crystal	theory	remark	thermochemical threshold energy at 0 K [eV]
the gas-phase dissociative ionization e⁻ + SiHCl2 → SiHCl + Cl⁺ + 2 e⁻	B2GP-PLYP-D3(BJ)//ωB97X-D3(BJ)	not checked against measurements	16.25